PdPtIn₂ (space group P4/mmm, tetragonal)
functional: HSE06
calculated electronic band gap: 0.00 eV

PdAu₃Sn₆ (space group P2₁/c, monoclinic)
functional: r2SCAN
E_form: -0.14 eV per atom

Y₂Ge₃ (space group Immm, orthorhombic)
functional: PET-OMat-S (machine-learned potential)
VRH shear modulus G: 46.29 GPa
VRH Young's modulus: 114.3 GPa
Poisson's ratio from the Hill-averaged bulk and shear moduli: 0.235
polycrystalline longitudinal elastic wave velocity vl: 4.736 km/s
transverse acoustic velocity vT in polycrystalline form: 2.787 km/s
θD from elastic constants: 327.9 K

MgCu₂Se₂(112̄0) surface (space group R3̄m, rhombohedral), 3.9 Å thick layer
functional: HSE06
mean nearest-neighbour distance: 2.366 Å
vertical distance between the film's topmost and bottommost nuclei: 2.513 Å
shortest interatomic contact: 2.316 Å

ZrCu₂Ga(110) surface (space group Fm3̄m, cubic), 4.3 Å thick layer
functional: SevenNet-0 (machine-learned potential)
surface energy: 1.39 J/m2

Sc₄C₂SbP (space group P6̄m2, hexagonal)
functional: mTASK
density of states N(E) averaged over approximately EF ± 0.4 eV: 0.179 states/eV per atom

Sr₂Fe₃O₃S₂ (space group Pbam, orthorhombic), neutral missing O atom (VO) (3-fold site), pure-element reservoirs, 40-atom supercell
functional: LDA
remark: doubtful: it includes the strain energy of another functional's geometry
energy of formation: 4.29 eV

FeCo₂Ni₂(0001) surface (space group R3̄m, rhombohedral), 10.1 Å thick layer
functional: PBEsol
density of states N(E) averaged over approximately EF ± 0.2 eV: 1.287 states/eV per atom
DOS spin polarization near EF: -70.99 %
max. atomic spin moment ms: 2.436 Bohr magnetons

Ca₆AuAg(100) surface (space group I4/mmm, tetragonal), 7.8 Å thick layer
functional: r2SCAN
workfunction: 2.82 eV

CaCuO₂ (space group P4/mmm, tetragonal), Sn substituting for Cu (SnCu), 25% Sn-doped
functional: r2SCAN+SOC
density of states N(E) averaged over approximately EF ± 0.4 eV: 0.212 states/eV per atom

CoPt(001) surface (space group P4/nmm, tetragonal), 21.7 Å thick layer
functional: r2SCAN
magnetic moment: 1.15 μ_B/atom

Mg₂Ga₂S₅ (space group P3̄m1, trigonal), freestanding sheet, layer number N = 1
functional: HSE06+D3
calculated electronic band gap: 2.57 eV

Sc₈Se₆TeS₅ (space group P2/m, monoclinic)
functional: MACE-MPA-0+D3(BJ) (machine-learned potential)
volume: 22.5 Å³/atom

Cd4HgS4Se (space group Cm), (010) surface, 4.2 Å film
functional: r2SCAN
CBM depth below vacuum: 3.85 eV

ordered Mg₀.₅Zn₀.₅Te(010) surface (space group Pna2₁, orthorhombic), 4.4 Å thick layer
functional: r2SCAN
CBM depth below vacuum: 2.69 eV

Y₂IrNi(010) surface (space group P2₁/m, monoclinic), 4.1 Å thick layer
functional: r2SCAN+rVV10
workfunction: 3.32 eV

AuGaS2 (space group Cc), (010) surface, 8.4 Å film
functional: HISS
ionisation energy: 6.76 eV

HfTiGaC (space group P-3m1), B substituting for C (next to 6 Ti), 1 in 8
functional: r2SCAN+D3(BJ)-ATM
substitution energy: 1.32 eV

In₂Ga₃P₂Sb₃ (space group Cm, monoclinic), Cd substituting for In (CdIn) (next to 2 P and 2 Sb), 1-in-6 replacement
functional: HSE06
remark: doubtful: it includes the strain energy of another functional's geometry
substitution energy: 0.68 eV

Sn4Si2Ge5N (space group Amm2), far pair
functional: HSE06
remark: doubtful: it includes the strain energy of another functional's geometry
pairwise interaction energy ΔE_int (positive = repulsive): -0.276 eV

CsBr₂(110) surface (space group I4/mmm, tetragonal), 13.8 Å thick layer
functional: MS1
remark: doubtful: it includes the strain energy of another functional's geometry
surface energy: 0.07 J/m2

MgYPdAu (space group F-43m)
functional: PET-OMAD-S (machine-learned potential)
VRH shear modulus G: 20.63 GPa
VRH Young's modulus: 57.57 GPa
single-crystal elastic constant C11: 121.0 GPa
single-crystal elastic constant C12: 77.28 GPa
single-crystal elastic constant C44: 19.83 GPa
Poisson's ratio from the Hill-averaged bulk and shear moduli: 0.396

SiTe (space group P-3m1), sheet, 1 layer
functional: MS-PBEl
remark: doubtful: it includes the strain energy of another functional's geometry
E_form: 0.09 eV per atom

Cu₂CdSnS₃Se (space group Cm, monoclinic)
functional: r2SCAN
cell length a: 7.984 Å
unit-cell edge length b: 7.990 Å
length of lattice vector c: 6.788 Å